LAK on r2SCAN geometries predicts that an In atom (bonded to 6 O at 2.07 to 2.38 Å) in amorphous oxide with a metal composition of In:Ga:Zn = 2:2:1 (defect-free, quenched sample 4) (remark: such values missed their lab check, which had only other elements; a learned potential made the glass) has a quadrupole coupling C_Q of ¹¹⁵In of 287 MHz.

LAK on r2SCAN geometries gives an In atom (bonded to 4 O; 3.08 Å from the defect) at an O vacancy holding one H (charge +1; as H on metal; the missing O was bonded to 3 In; nearest metals In at 2.0 Å, In at 2.3 Å, In at 2.4 Å, In at 3.1 Å and In at 3.6 Å) in amorphous In-Ga-Zn oxide (In:Ga:Zn = 10:1:1) (remark: such values missed their lab check, which had only other elements; a learned potential made the glass) a quadrupole coupling C_Q of ¹¹⁵In of 163 MHz.

HSE06 on r2SCAN geometries predicts that an In atom (with a share of the trapped electrons; neighbours O at 2.08, 2.12, 2.17 and 2.17 Å; nearest metal Ga at 2.77 Å; 2.55 Å from the defect) at an O vacancy holding one H (charge -1; as H on metal; the missing O was bonded to 1 In and 2 Zn; nearest metals Zn at 1.9 Å, Zn at 1.9 Å, In at 2.5 Å, Zn at 3.0 Å and Ga at 3.1 Å) in amorphous oxide with a metal composition of In:Ga:Zn = 1:1:4 (remark: such values missed their lab check, which had only other elements; a learned potential made the glass; metals trap two of the electrons, and in HSE06 such forms are almost never as stable as charge +1; includes a lasting rearrangement of the glass) has a quadrupole coupling C_Q of ¹¹⁵In of 171 MHz and a field-gradient asymmetry η of 0.10.

LAK on r2SCAN geometries gives an In atom (neighbours O at 2.05, 2.06, 2.08 and 2.08 Å; nearest metal Zn at 3.00 Å; 2.4 Å from the defect) at an O vacancy (charge +2; the missing O was bonded to 1 In and 2 Zn; nearest metals Zn at 1.9 Å, Zn at 2.3 Å, In at 2.4 Å, Zn at 3.3 Å and In at 3.3 Å) in a-InGaZnO4 (cooling rate 270 K/ps) (remark: such values missed their lab check, which had only other elements; a learned potential made the glass) a quadrupole coupling C_Q of ¹¹⁵In of 494 MHz and a field-gradient asymmetry η of 0.46.

HSE06 on r2SCAN geometries gives an In atom (bonded to 5 O; 3.31 Å from the defect) at an O vacancy holding one H (charge -1; as H on metal; the missing O was bonded to 3 In and 1 Zn; nearest metals Ga at 1.7 Å, In at 1.7 Å, In at 2.5 Å, In at 2.9 Å and Zn at 3.2 Å) in amorphous oxide with a metal composition of In:Ga:Zn = 4:1:1 (remark: such values missed their lab check, which had only other elements; a learned potential made the glass; metals trap two of the electrons, and in HSE06 such forms are almost never as stable as charge +1; the sign means little, as η is near 1) a quadrupole coupling C_Q of ¹¹⁵In of 69 MHz.

HSE06 on r2SCAN geometries gives an In atom (bonded to 5 O; to 6 O without the defect; 2.58 Å from the defect) at an O vacancy (charge 0; the missing O was bonded to 2 In and 1 Ga; nearest metals Ga at 1.6 Å, In at 1.9 Å, In at 2.6 Å, Zn at 2.7 Å and Zn at 2.9 Å) in amorphous oxide with a metal composition of In:Ga:Zn = 2:1:1 (remark: such values missed their lab check, which had only other elements; a learned potential made the glass) a quadrupole coupling C_Q of ¹¹⁵In of -246 MHz.

HSE06 on r2SCAN geometries gives an In atom (bonded to 6 O; 3.98 Å from the defect) at interstitial H (charge -1; as H on metal; nearest metals In at 1.9 Å, In at 2.0 Å, In at 2.8 Å, In at 2.8 Å and In at 3.1 Å) in In2O3 (amorphous) (remark: such values missed their lab check, which had only other elements; a learned potential made the glass; usually not the lowest form at this charge; includes a lasting rearrangement of the glass) a quadrupole coupling C_Q of ¹¹⁵In of 199 MHz.

HSE06 on r2SCAN geometries predicts that an In atom (bonded to 6 O; 3.46 Å from the defect) at interstitial H (charge -1; as a hydroxyl; nearest metals Zn at 2.6 Å, In at 2.7 Å, In at 2.8 Å, Zn at 2.9 Å and In at 3.1 Å) in amorphous In-Zn oxide (In:Zn = 2:1) (remark: such values missed their lab check, which had only other elements; a learned potential made the glass; it may ionize in a larger cell; metals trap two of the electrons, and in HSE06 such forms are almost never as stable as charge +1) has a quadrupole coupling C_Q of ¹¹⁵In of 243 MHz.